Computed values

compound; space group; system; theory; result
GeSi₃; P-4m2; -; MS2; computed band gap 0.94 eV
Rb2TiBr4I2; C2/m; -; DFT (r2SCAN); computed direct band gap 1.469 eV
Y₃PdNiCuIn₃; P-6; -; DFT (r2SCAN); heat of formation -0.67 eV per atom
Mg₂Cd₂ZnS₅; P1; P1 ordering, 60% unlike pairs; DFT (PBEsol); heat of formation -0.97 eV per atom
S (elemental sulfur); Pnnm; -; r²SCAN+D3(BJ); m_e* 0.89 m_e
Ca₃RhCu; P2₁/m; +1.6% biaxial strain parallel to (100); DFT (r2SCAN); "energy relative to the unstrained structure 2.559 meV/atom; mean in-plane stress σ_∥ (positive = tensile) 1.072 GPa"
VFeIr₂; Pmmm; -; TM; atomic volume 13.2 A^3/atom
Sc3Y2Ga2N7; R3m; +2.4% biaxial strain in the (0001) plane; EV93; harmonic mean of the directional hole effective masses 0.521 m_e
TiPtGe; P2₁/m; in the unit cell of VPtGe; PBEsol+DMFT; computed band gap 0.00 eV
Ti₅CrMn₆; Immm; uniaxial strain ε = +3% along [010]; DFT (PBEsol); atomic volume 12.5 A^3/atom
Hf4IrRhCo2; Amm2; -; HISS; electronic density of states near the Fermi level (within about 0.2 eV) 0.297 states/eV per atom
Pb₄Zn₃Se₇; R3m; -; DFT (PBEsol); electronic density of states near the Fermi level (within about 0.4 eV) 0.093 states/eV per atom